## Mg2HgZnTe4 (P3m1)
LDA (VWN) results
CBM effective mass: 0.05 m0

## CB4Cl6O (R3m), P = 1 GPa
HSE06+D3 results
remark: doubtful
CBM effective mass: 2.00 m0

## C10H6O6 (C2/c), P = 4.5 GPa
optB88-vdW results
CBM effective mass: 2.18 m0

## TlNiAlF6 (P312), +1.2% biaxial strain in the (0001) plane
PBEsol+U results
CBM effective mass: 4.01 m0

## C12H14N4O6Zn (P-1), P = 0.5 GPa
SG4 results
CBM effective mass: 1.76 m0

## Cd4SnO5 (I4)
DFT-r2SCAN results
CBM effective mass: 0.74 m0

## In2GaAlO6 (Cm), +1% biaxial strain in the (010) plane, other dimensions held
DFT-r2SCAN results
CBM effective mass: 0.26 m0

## K3Mg2F7 (I4/mmm)
HLE17 results
CBM effective mass: 0.63 m0